Calculated properties

According to r²SCAN, a neutral Mg vacancy (site 2 of 4) in Mg9In2Sn (P4/mmm) (24-atom cell, from the pure elements) has a defect formation energy of 0.85 eV.
At the r²SCAN level, a neutral Ir vacancy in IrPd2Zn5 (I4/mmm, no. 139) (supercell size: 32 atoms) shows a density of electronic states g(E) within roughly 0.4 eV on either side of the Fermi level of 0.293 states/eV per atom.